Within LDA, Ti<sub>2</sub>NbVSi<sub>4</sub> (No. 47) is found to have a DOS within ~0.4 eV of E<sub>F</sub> of 0.606 states/eV per atom.
B2 PdAl was studied in LDA, where its DOS within ~0.4 eV of E<sub>F</sub> equals 0.321 states/eV per atom.
Within r²SCAN, a gold dopant on a palladium site (Au<sub>Pd</sub>) (site 3 of 4) in Ti<sub>2</sub>Pd<sub>9</sub>Ge (No. 123) (1/36 substitution) is found to have a DOS within ~0.4 eV of E<sub>F</sub> of 0.371 states/eV per atom.
Within PBEsol, the neutral nitrogen vacancy (V<sub>N</sub>) (site 4 of 7) in Ga<sub>6</sub>Al<sub>2</sub>N<sub>7</sub>P (No. 156) (48 atoms per supercell) is found to have a DOS within ~0.4 eV of E<sub>F</sub> of 0.107 states/eV per atom.
A neutral Mg-on-Ta antisite (next to 12 Fe, 1 Mg and 3 Ta) in MgTa3Fe8 (P3m1) (36-atom cell) was studied in r²SCAN, where its DOS within ~0.4 eV of E<sub>F</sub> equals 0.628 states/eV per atom, its spin polarisation in the vicinity of the Fermi level equals 6.40 %, its M<sub>tot</sub> per cell equals 41.91 μB and its max. atomic spin moment m<sub>s</sub> equals 2.131 μB.
VMn<sub>2</sub>Al<sub>5</sub> (No. 139) was studied in r²SCAN (remark: doubtful), where its DOS within ~0.4 eV of E<sub>F</sub> equals 0.413 states/eV per atom, its spin polarisation in the vicinity of the Fermi level equals -24.58 % and its max. atomic spin moment m<sub>s</sub> equals 2.879 μB.
A neutral Cu-on-Rh antisite (next to 1 Cu, 8 Hf and 5 Rh) in Hf5Rh4Cu (P4/mmm) (40-atom cell) was studied in LDA, where its DOS within ~0.4 eV of E<sub>F</sub> equals 0.799 states/eV per atom.
A neutral P-on-Zn antisite in Pd5ZnP (P4/mmm) (28-atom cell) was studied in HSE06, where its DOS within ~0.4 eV of E<sub>F</sub> equals 0.245 states/eV per atom.